{"formula": "Al₄As₃P", "sg": "P-43m", "xc": "DFT-PBE", "hole mass (harmonic mean over directions) [m_e]": 0.254, "shear modulus (Hill average) [GPa]": 41.52, "Young's modulus (Hill average) [GPa]": 104.2, "elastic constant C11 [GPa]": 109.0, "elastic constant C12 [GPa]": 51.93}